DFT results

Q: What does r2SCAN give for GeTe (No. 160) (polar rhombohedral structure, in uniaxial strain normal to (10-10), lateral lattice held) (remark: not checked against measurements; the functionals may not fail in the same way)?
A: The ideal strength in uniaxial strain (first peak of the true stress) is 1.98 GPa, the engineering tensile strain at the peak stress is 3.0 % and the ratio of the ideal strength to the longitudinal modulus is 0.025.

Task: estimate the PBEsol result for TiAl (P4/mmm) (L10 structure, in uniaxial strain normal to (110), lateral lattice held) (remark: not checked against measurements; in r2SCAN an instability sets in before the peak).
Answer: ideal strength in uniaxial strain (first peak of the true stress) 20.3 GPa and engineering tensile strain at the peak stress 24 %

Task: estimate the PBEsol result for Al3Ta (No. 139) (D0₂₂, strain along the (100) normal only, in-plane cell frozen) (remark: not checked against measurements; in r2SCAN an instability sets in before the peak).
Answer: ideal strength in uniaxial strain (first peak of the true stress) 29.3 GPa and engineering tensile strain at the peak stress 27 %